Calculated properties

amorphous oxide with a metal composition of In:Ga:Zn = 5:1:3, Ga atom (neighbours O at 1.79, 1.82 and 1.89 Å; nearest metal Zn at 3.14 Å; 2.32 Å from the defect) with the most spin in its sphere at an O vacancy holding one H (charge 0; as H on metal; the missing O was bonded to 1 Ga and 2 Zn; nearest metals Zn at 1.6 Å, Zn at 2.0 Å, Ga at 2.3 Å, In at 3.1 Å and Ga at 3.4 Å) | HSE06 on r²SCAN geometries (remark: a learned potential made the glass; it may ionize in a larger cell; this form is never the stable one in HSE06) | s contribution to the local spin moment in the PAW sphere: 0.067 electrons | p-electron spin moment of the atom within its PAW sphere: 0.077 electrons | local d spin magnetization in the PAW sphere: 0.014 electrons
amorphous oxide with a metal composition of In:Ga:Zn = 1:4:1, In atom (neighbours O at 2.12, 2.12, 2.50, 2.58 and 2.65 Å; H at 2.02 Å; nearest metal Ga at 3.03 Å; 1.86 Å from the defect) with the most spin in its sphere at an O vacancy holding one H (charge 0; as H on metal; the missing O was bonded to 1 In, 1 Ga and 1 Zn; nearest metals In at 1.9 Å, Ga at 1.9 Å, Zn at 2.3 Å, Ga at 3.5 Å and Ga at 3.7 Å) | r2SCAN meta-GGA (remark: a learned potential made the glass; it may ionize in a larger cell; this form is never the stable one in HSE06) | s contribution to the local spin moment in the PAW sphere: 0.169 electrons | p-electron spin moment of the atom within its PAW sphere: 0.033 electrons | local d spin magnetization in the PAW sphere: -0.002 electrons
a-InGaZnO<sub>4</sub> (low density, 4.75 g/cc), In atom (neighbours O at 2.06, 2.16 and 2.18 Å; H at 1.97 Å; nearest metal Zn at 2.80 Å; 1.59 Å from the defect) with the most spin in its sphere at an O vacancy holding one H (charge 0; as H on metal; the missing O was bonded to 2 In and 1 Zn; nearest metals In at 1.6 Å, Zn at 2.4 Å, In at 2.4 Å, Ga at 3.0 Å and In at 3.7 Å) | HSE06 on r²SCAN geometries (remark: a learned potential made the glass; it may ionize in a larger cell; this form is never the stable one in HSE06) | s contribution to the local spin moment in the PAW sphere: 0.105 electrons | p-electron spin moment of the atom within its PAW sphere: 0.063 electrons | local d spin magnetization in the PAW sphere: 0.012 electrons
amorphous In-Ga-Zn oxide (In:Ga:Zn = 1:1:2), Zn atom (neighbours O at 1.95, 1.98, 2.04 and 2.10 Å; nearest metal Zn at 2.85 Å; 3.1 Å from the defect) at an O vacancy with one H 4.7 Å away (charge 0; as H on metal; the missing O was bonded to 1 In and 2 Zn; the metals nearest to the vacant site are In at 1.6 Å, Zn at 2.2 Å, Zn at 2.4 Å, Zn at 3.1 Å and Ga at 3.4 Å) | HSE06 on r²SCAN geometries (remark: a learned potential made the glass; it may ionize in a larger cell; this form is never the stable one in HSE06) | s contribution to the local spin moment in the PAW sphere: 0.001 electrons | p-electron spin moment of the atom within its PAW sphere: 0.000 electrons | local d spin magnetization in the PAW sphere: 0.000 electrons
amorphous Ga-Zn oxide (Ga:Zn = 1:2), Zn atom (neighbours O at 1.89, 1.91 and 1.92 Å; nearest metal Zn at 2.82 Å; 2.14 Å from the defect) at an O vacancy holding one H (charge 0; as H on metal; the missing O was bonded to 1 Ga and 3 Zn; nearest metals Zn at 1.7 Å, Zn at 2.0 Å, Zn at 2.1 Å, Ga at 2.2 Å and Zn at 3.3 Å) | LAK on r²SCAN geometries (remark: a learned potential made the glass; this form is never the stable one in HSE06) | s contribution to the local spin moment in the PAW sphere: 0.014 electrons | p-electron spin moment of the atom within its PAW sphere: 0.029 electrons | local d spin magnetization in the PAW sphere: 0.017 electrons
amorphous oxide with a metal composition of In:Ga:Zn = 1:3:6, In atom (neighbours O at 2.09, 2.10, 2.12, 2.17 and 2.24 Å; nearest metal Zn at 3.07 Å; 3.22 Å from the defect) at an O vacancy with one H 2.8 Å away (charge 0; as H on metal; the missing O was bonded to 2 In, 1 Ga and 1 Zn; the metals nearest to the vacant site are In at 1.2 Å, Zn at 1.9 Å, Ga at 2.5 Å, In at 3.2 Å and Zn at 3.4 Å) | HSE06 on r²SCAN geometries (remark: a learned potential made the glass; it may ionize in a larger cell; this form is never the stable one in HSE06) | s contribution to the local spin moment in the PAW sphere: 0.002 electrons | p-electron spin moment of the atom within its PAW sphere: 0.000 electrons | local d spin magnetization in the PAW sphere: 0.000 electrons
amorphous oxide with a metal composition of In:Ga:Zn = 3:1:1, Zn atom (neighbours O at 1.94, 1.99 and 2.00 Å; H at 1.74 Å; nearest metal In at 2.85 Å; 1.74 Å from the defect) at an O vacancy holding one H (charge 0; as H on metal; the missing O was bonded to 2 In and 1 Zn; nearest metals In at 1.9 Å, Zn at 2.0 Å, In at 2.5 Å, Ga at 3.3 Å and In at 3.5 Å) | LAK on r²SCAN geometries (remark: a learned potential made the glass; it may ionize in a larger cell; this form is never the stable one in HSE06) | s contribution to the local spin moment in the PAW sphere: -0.003 electrons | p-electron spin moment of the atom within its PAW sphere: 0.006 electrons | local d spin magnetization in the PAW sphere: 0.015 electrons
amorphous indium-gallium oxide (1:2 In:Ga), O atom (neighbours Ga at 1.80 Å (which has 3 O), Ga at 1.89 Å (4 O); 1.94 Å from the defect) at an O vacancy with one H 3.7 Å away (charge 0; as H on metal; the missing O was bonded to 3 Ga; the metals nearest to the vacant site are Ga at 1.8 Å, Ga at 1.9 Å, In at 2.7 Å, Ga at 2.9 Å and Ga at 3.8 Å) | HSE06 on r²SCAN geometries (remark: a learned potential made the glass; this form is never the stable one in HSE06) | s contribution to the local spin moment in the PAW sphere: 0.010 electrons | p-electron spin moment of the atom within its PAW sphere: 0.046 electrons